* SbAsSe$_{3}$ [P2$_{1}$/m]: HSE06 with spin–orbit coupling relaxation-time-normalized electrical conductivity of the undoped crystal along its most conductive axis at room temperature 0.00015 ×10¹⁸ per Ω m s, relaxation-time-normalized electrical conductivity of the undoped crystal along its most conductive axis at 600 K 0.072 ×10¹⁸ per Ω m s, relaxation-time-normalized electrical conductivity of the undoped crystal along its most conductive axis at 900 K 0.71 ×10¹⁸ per Ω m s, undoped electrical conductivity over relaxation time along the second principal axis at room temperature 6.7e-05 ×10¹⁸ per Ω m s, undoped electrical conductivity over relaxation time along the second principal axis at 600 K 0.030 ×10¹⁸ per Ω m s, undoped electrical conductivity over relaxation time along the second principal axis at 900 K 0.31 ×10¹⁸ per Ω m s
* barium yttrium copper sulfide (Ba$_{2}$YCu$_{5}$S$_{6}$) [C2/m]: HSE06 with spin–orbit coupling undoped Seebeck coefficient at 900 K in the density-of-states scattering model -688 μV/K
* calcium zirconium oxide (CaZr$_{4}$O$_{9}$) [C2/m]: r2SCAN meta-GGA (remark: has imaginary modes) electronic dielectric constant 4.52, real part of the refractive index 2.13, birefringence Δn 0.114, sub-gap reflectivity R 0.130, electronic part of the polarisability (α$_{el}$) 22.4 Å³ per formula unit, max. polar LO freq. 739 1/cm
* HfTiF6 [R-3m]: r2SCAN+U nearest-neighbour Hf–F distance 2.00 angstrom, nearest-neighbour Ti–F distance 2.12 angstrom
* ordered BaSe$_{0.75}$S$_{0.25}$ [R$\bar{3}$m]: r2SCAN+rVV10 highest lattice vibrational frequency 234 1/cm, zone-center wavenumber ν$_{LO}$ of the highest longitudinal mode 234 1/cm, average phonon frequency 107 1/cm, Debye temperature from the first moment of the phonon density of states 205 K, width of the widest forbidden frequency range between phonon bands 0 1/cm, zero-point energy 19.9 meV/atom
* Heusler SnZrNi$_{2}$: PBEsol with spin–orbit coupling median phonon energy weighted by contribution to the resistivity at 77 K 7.2 meV
* barium thulium oxide (BaTm$_{2}$O$_{4}$) [Pnma]: r2SCAN meta-GGA Ba root mean square displacement (1D RMSD) at 0 K 0.034 angstrom, Tm root mean square displacement (1D RMSD) at 0 K 0.029 angstrom, O root mean square displacement (1D RMSD) at 0 K 0.056 angstrom
* Ge$_{3}$TeSe$_{2}$ [P3m1], at T = 300 K: r2SCAN+rVV10 upper cut-off frequency enclosing 50% of the integrated spectral thermal conductivity κ(ω) 56 1/cm, upper cut-off frequency enclosing 90% of the integrated spectral thermal conductivity κ(ω) 122 1/cm